Calculated properties

Compound	Symmetry	Case	Functional	Remark	Result
MAX-phase CGaMo2	-	-	MS1	-	E_form -0.07 eV atom⁻¹
Ge2Pb5Sn	R3m, #160	-	SCAN+rVV10	-	density of states within about 0.2 eV of the Fermi energy 0.227 states/eV per atom
AlIn2N4Sc	C2/m, #12	-	DFT-PBEsol	-	ε(0) 41.4
NbPtRu2	P4/mmm, #123	+2.25% shear strain between [100] and [001]	PET-OMat-S (machine-learned potential)	-	strain energy 4.705 meV atom⁻¹; shearing stress (τ) 4.417 GPa
Al4LaW2	I4/mmm, #139	-	MACE-MPA-0 (machine-learned potential)	-	E_form -0.26 eV atom⁻¹
Al2B2CaO7	R32, #155	at 4 GPa	DFT-HSE06	-	computed band-gap energy 6.63 eV
H6IrNaSn	P3m1, #156	-	DSH+SOC	-	computed band-gap energy 2.71 eV
LaPtAsO	P4/nmm	-	MACE-MPA-0 (machine-learned potential)	-	arithmetic mean of the Voigt and Reuss shear moduli 30.15 GPa; aggregate Young's modulus Y (VRH) 81.09 GPa; C11 155.5 GPa; C12 72.36 GPa; C13 71.93 GPa; C33 84.97 GPa
CrLa2MoO8	C2, #5	+3% uniaxial strain along [001]	TM	-	magnetic moment per atom 0.17 μ_B/atom
AgCuSc2Se4	I-42m, #121	-	DFT-r2SCAN	-	cell volume per atom 25.8 A^3/atom
Cd4SSeTe2	Pmm2, #25	-	r2SCAN+rVV10	-	computed band-gap energy 0.00 eV
AgInSc2	P4/mmm, #123	-	HSE12	doubtful	Fermi-surface average of vF 6.059 10⁵ m/s